Computed values

According to r²SCAN, polar orthorhombic (Pca21) Hf₀.₅Zr₀.₅O₂ with Ca on 3.12% of the cation sites and compensating vacancies on 1.56% of the O sites ((111) layer under equibiaxial strain of -2%, one Zr₁₆Hf₁₅CaO₆₃ special quasi-random cell, domain-wall-free polarization reversal through the tetragonal phase) (remark: not checked against measurements; the tetragonal structure is distorted) has a switching barrier of 46.4 meV per formula unit, an energy of the reversed state relative to the start, with the dopants left in place of 24.0 meV per formula unit and a spontaneous polarization (half the charge switched along c) of 50.3 μC/cm².
According to r2SCAN+rVV10, polar orthorhombic (Pca21) HfO₂ with Ca on 3.12% of the cation sites and compensating vacancies on 1.56% of the O sites ((111) epitaxial film, -3% biaxial strain, alloy modeled by one Hf₃₁CaO₆₃ SQS, polarization reversal of 32 formula units along the lowest path found without constraints) (remark: not checked against measurements; the path passes a structure below both polar states) has a switching barrier of 22.8 meV per formula unit.
At the LDA level, wurtzite AlN with Mg on 4.17% of the cation sites and Ta on 2.08% of the cation sites (stress-free, one quasi-random Al45Mg2TaN48 cell, lowest unconstrained path found for polarization reversal in 48 formula units) (remark: not checked against measurements) shows a switching barrier of 89.2 meV per formula unit.
According to HSE06 on r2SCAN+rVV10 geometries, polar orthorhombic ZrO₂ (space group Pca2_1) with compensating V_O on 3.12% of O sites and La on 12.5% of cation sites, the dopants filling adjacent cation planes normal to the b axis in turn (mechanically free, Zr₂₈La₄O₆₂ cell, lowest of the unconstrained pathways found for reversing the polarization of 32 formula units) (remark: not checked against measurements) has a switching barrier of 31.2 meV per formula unit.
According to HSE06 on r2SCAN+rVV10 geometries, wurtzite GaN doped with 8.33% Lu on the cation sites ((0001) film, +3% biaxial strain, Ga₄₄Lu₄N₄₈ SQS cell, homogeneous polarization switching via the h-BN-like structure) (remark: not checked against measurements) has a switching barrier of 386.2 meV per formula unit.
According to HSE06 on r2SCAN+rVV10 geometries, polar orthorhombic (Pca21) ZrO2 with Gd on 6.25% of the cation sites and compensating vacancies on 1.56% of the O sites (stress-free, one quasi-random Zr30Gd2O63 cell, uniform polarization reversal through the tetragonal structure) (remark: not checked against measurements) has a switching barrier of 27.4 meV per formula unit.
According to r2SCAN+rVV10, Ge-doped polar orthorhombic Hf₀.₅Zr₀.₅O₂ (Pca2₁) with Ge on 3.12% of cation sites (stress-free, one Zr₁₆Hf₁₅GeO₆₄ SQS, homogeneous ferroelectric reversal, oxygen shifting across the cation planes via the Pbcm phase) (remark: not checked against measurements) has a switching barrier of 150.2 meV per formula unit, an energy of the reversed state relative to the start, with the dopants left in place of 0.4 meV per formula unit and a spontaneous polarization (half the charge switched along c) of 71.5 μC/cm².
According to PBEsol, Ce-doped polar orthorhombic Hf₀.₅Zr₀.₅O₂ (Pca2₁) with Ce on 9.38% of cation sites (0 GPa, one Zr₁₅Hf₁₄Ce₃O₆₄ quasirandom supercell, lowest of the unconstrained ferroelectric switching paths found, 32 formula units) (remark: not checked against measurements; may be too low; the saddle is unconfirmed) has a switching barrier of 36.5 meV per formula unit.
At the r2SCAN+rVV10 level, wurtzite AlN doped with 66.7% Ga on the cation sites (zero pressure, single Ga₃₂Al₁₆N₄₈ SQS realization, uniform (no nucleation or domain walls) switching through the layered hexagonal structure) (remark: not checked against measurements) shows a switching barrier of 434.1 meV per formula unit and an energy of the reversed state relative to the start, with the dopants left in place of 0.0 meV per formula unit.
At the PBEsol level, polar orthorhombic (Pca21) Hf₀.₅Zr₀.₅O₂ with Y on 6.25% of the cation sites and compensating vacancies on 1.56% of the O sites ((111)-oriented film at -3% epitaxial strain, biaxial, one Hf₁₅Zr₁₅Y₂O₆₃ special quasirandom structure, uniform switching in which polar layers become spacers and vice versa) (remark: not checked against measurements) shows a switching barrier of 34.5 meV per formula unit, an energy of the reversed state relative to the start, with the dopants left in place of 21.3 meV per formula unit and a spontaneous polarization (half the charge switched along c) of 53.7 μC/cm².
At the LDA level, wurtzite Al₀.₆₇Sc₀.₃₃N doped with 16.7% B on the cation sites ((0001) epitaxial film, -3% biaxial strain, alloy modeled by one Al₂₄Sc₁₆B₈N₄₈ SQS, polarization reversal of 48 formula units along the lowest path found without constraints) (remark: not checked against measurements; the path passes a structure below both polar states) shows a switching barrier of 26.7 meV per formula unit.
According to r²SCAN, polar orthorhombic (Pca21) ZrO2 with Ge on 6.25% of the cation sites, with the dopants filling adjacent cation planes in turn, normal to the polar phase's b axis (stress-free, Zr30Ge2O64 cell, uniform polarization reversal through the tetragonal structure) (remark: not checked against measurements) has a switching barrier of 1.1 meV per formula unit, an energy of the reversed state relative to the start, with the dopants left in place of 0.4 meV per formula unit and a spontaneous polarization (half the charge switched along c) of 39.3 μC/cm².
According to PBEsol, wurtzite ZnO doped with 8.33% Be on the cation sites (0 GPa, one Zn₄₄Be₄O₄₈ quasirandom supercell, lowest of the unconstrained ferroelectric switching paths found, 48 formula units) (remark: not checked against measurements) has a switching barrier of 55.7 meV per formula unit.
According to r2SCAN+rVV10, polar orthorhombic (Pca2_1) HfO₂, Mo on 6.25% of cation sites, compensating cation vacancies on 3.12% of cation sites (no applied stress, Hf₂₉Mo₂O₆₄ quasirandom supercell (one configuration), homogeneous reversal via polar-spacer layer interchange) (remark: not checked against measurements; another path to the same state is lower) has a switching barrier of 78.0 meV per formula unit.
According to r2SCAN+rVV10, polar orthorhombic (Pca21) Hf₀.₅Zr₀.₅O₂ ((001) epitaxial film, +3% biaxial strain, alloy modeled by one Hf₁₆Zr₁₆O₆₄ SQS, polarization reversal of 32 formula units along the lowest path found without constraints) (remark: not checked against measurements; the path passes a structure below both polar states; its saddle is one of uniform reversal) has a switching barrier of 6.6 meV per formula unit.
According to LDA, polar orthorhombic (Pca21) ZrO₂ with Fe on 18.8% of the cation sites and compensating vacancies on 4.69% of the O sites (stress-free, one Zr₂₆Fe₆O₆₁ SQS, homogeneous ferroelectric reversal, oxygen shifting across the cation planes via the Pbcm phase) (remark: not checked against measurements) has a switching barrier of 112.7 meV per formula unit and an energy of the reversed state relative to the start, with the dopants left in place of 24.0 meV per formula unit.
At the r2SCAN+rVV10 level, polar orthorhombic (Pca21) ZrO₂ with Ba on 3.12% of the cation sites and compensating vacancies on 1.56% of the O sites ((001)-oriented film at -1% epitaxial strain, biaxial, one Zr₃₁BaO₆₃ special quasirandom structure, uniform switching in which polar layers become spacers and vice versa) (remark: not checked against measurements) shows a switching barrier of 60.9 meV per formula unit, an energy of the reversed state relative to the start, with the dopants left in place of 34.2 meV per formula unit and a spontaneous polarization (half the charge switched along c) of 52.1 μC/cm².
According to r²SCAN, polar orthorhombic (Pca21) HfO₂ with In on 6.25% of the cation sites and compensating vacancies on 1.56% of the O sites (0 GPa, one Hf₃₀In₂O₆₃ quasirandom supercell, lowest of the unconstrained ferroelectric switching paths found, 32 formula units) (remark: not checked against measurements) has a switching barrier of 57.1 meV per formula unit.
According to r2SCAN+rVV10, wurtzite AlN doped with 8.33% Lu on the cation sites ((0001) film, -2% biaxial strain, Al₄₄Lu₄N₄₈ SQS cell, homogeneous polarization switching via the h-BN-like structure) (remark: not checked against measurements) has a switching barrier of 568.0 meV per formula unit, an energy of the reversed state relative to the start, with the dopants left in place of 0.3 meV per formula unit and a spontaneous polarization (half the charge switched along c) of 138.4 μC/cm².
At the LDA level, polar orthorhombic (Pca21) HfO₂ with Sm on 6.25% of the cation sites and compensating vacancies on 1.56% of the O sites (0 GPa, one Hf₃₀Sm₂O₆₃ quasirandom supercell, lowest of the unconstrained ferroelectric switching paths found, 32 formula units) (remark: not checked against measurements) shows a switching barrier of 46.8 meV per formula unit.
At the HSE06 on r2SCAN+rVV10 geometries level, wurtzite ZnO doped with 50% Mg on the cation sites ((0001) film, +2% biaxial strain, Zn₂₄Mg₂₄O₄₈ SQS cell, homogeneous polarization switching via the h-BN-like structure) (remark: not checked against measurements) shows a switching barrier of 101.7 meV per formula unit.
According to LDA, polar orthorhombic (Pca21) HfO2 with Al on 12.5% of the cation sites and compensating vacancies on 3.12% of the O sites, with the dopants filling adjacent cation planes in turn, normal to the polar phase's c axis (stress-free, Hf28Al4O62 cell, uniform polarization reversal with the polar and spacer layers swapping roles) (remark: not checked against measurements) has a switching barrier of 50.6 meV per formula unit, an energy of the reversed state relative to the start, with the dopants left in place of 41.6 meV per formula unit and a spontaneous polarization (half the charge switched along c) of 40.0 μC/cm².
According to PBEsol, polar orthorhombic (Pca21) HfO2 ((001) film at +1% biaxial strain, uniform polarization reversal with oxygen crossing the cation planes, through Pbcm) (remark: not checked against measurements) has a switching barrier of 171.7 meV per formula unit and a spontaneous polarization (half the charge switched along c) of 68.7 μC/cm².
At the r²SCAN level, polar orthorhombic (Pca2_1) Hf₀.₅Zr₀.₅O₂, Al on 6.25% of cation sites, Ce on 3.12% of cation sites, compensating O vacancies on 1.56% of O sites (0 GPa, one Zr₁₅Hf₁₄Al₂CeO₆₃ quasirandom supercell, lowest of the unconstrained ferroelectric switching paths found, 32 formula units) (remark: not checked against measurements) shows a switching barrier of 23.4 meV per formula unit.
At the PBEsol level, wurtzite-structure GaN containing 4.17 at.% zinc and 2.08 at.% niobium relative to total cations (zero pressure, single Ga₄₅Zn₂NbN₄₈ SQS realization, uniform (no nucleation or domain walls) switching through the layered hexagonal structure) (remark: not checked against measurements) shows a switching barrier of 420.4 meV per formula unit, an energy of the reversed state relative to the start, with the dopants left in place of 0.7 meV per formula unit and a spontaneous polarization (half the charge switched along c) of 132.7 μC/cm².
At the r²SCAN level, polar orthorhombic (Pca21) HfO₂ with Ba on 3.12% of the cation sites and compensating vacancies on 1.56% of the O sites ((111)-oriented film at -2% epitaxial strain, biaxial, one Hf₃₁BaO₆₃ special quasirandom structure, uniform switching in which polar layers become spacers and vice versa) (remark: not checked against measurements) shows a switching barrier of 61.0 meV per formula unit, an energy of the reversed state relative to the start, with the dopants left in place of 40.6 meV per formula unit and a spontaneous polarization (half the charge switched along c) of 50.2 μC/cm².
According to HSE06 on r2SCAN+rVV10 geometries, Y-doped ferroelectric orthorhombic ZrO₂ (Pca2_1) with 12.5% of the cations substituted, the dopants clustered on neighboring sites and charge-compensating vacancies on 3.12% of the O sites (mechanically free, Zr₂₈Y₄O₆₂ cell, lowest of the unconstrained pathways found for reversing the polarization of 32 formula units) (remark: not checked against measurements; the polar phase is strongly distorted) has a switching barrier of 51.8 meV per formula unit.
According to LDA, polar orthorhombic (Pca2_1) HfO₂, W on 6.25% of cation sites, compensating cation vacancies on 3.12% of cation sites (fully relaxed, one Hf₂₉W₂O₆₄ SQS, uniform switching through the tetragonal P4_2/nmc structure) (remark: not checked against measurements; the tetragonal structure is distorted) has a switching barrier of 61.0 meV per formula unit, an energy of the reversed state relative to the start, with the dopants left in place of 2.9 meV per formula unit and a spontaneous polarization (half the charge switched along c) of 57.3 μC/cm².
According to HSE06 on r2SCAN+rVV10 geometries, polar orthorhombic (space group No. 29) ZrO₂ with Si on 3.12% of cation sites and uncompensated V_O on 3.12% of the O sublattice (fully relaxed, one Zr₃₁SiO₆₂ SQS, uniform switching through the tetragonal P4_2/nmc structure) (remark: not checked against measurements) has a switching barrier of 20.8 meV per formula unit.
At the PBEsol level, polar orthorhombic (Pca21) HfO2 with In on 12.5% of the cation sites and Nb on 12.5% of the cation sites (stress-free, one quasi-random Hf24In4Nb4O64 cell, uniform polarization reversal through the tetragonal structure) (remark: not checked against measurements; the tetragonal structure is no minimum here, so the path may pass by others) shows a switching barrier of 61.3 meV per formula unit, an energy of the reversed state relative to the start, with the dopants left in place of 0.0 meV per formula unit and a spontaneous polarization (half the charge switched along c) of 53.7 μC/cm².
At the LDA level, Zr-substituted polar orthorhombic HfO₂ (50% of cation sites) with plane-by-plane dopant filling of adjacent cation planes normal to the Pca2_1 c axis (unstressed, Hf₁₆Zr₁₆O₆₄ simulation cell, uniform polarization switching through a tetragonal intermediate structure) (remark: not checked against measurements) shows a switching barrier of 54.8 meV per formula unit, an energy of the reversed state relative to the start, with the dopants left in place of 0.0 meV per formula unit and a spontaneous polarization (half the charge switched along c) of 56.6 μC/cm².
At the r2SCAN+rVV10 level, wurtzite-structure GaN containing 4.17 at.% calcium and 2.08 at.% tantalum relative to total cations (0 GPa, one Ga₄₅Ca₂TaN₄₈ quasirandom supercell, lowest of the unconstrained ferroelectric switching paths found, 48 formula units) (remark: not checked against measurements) shows a switching barrier of 112.7 meV per formula unit.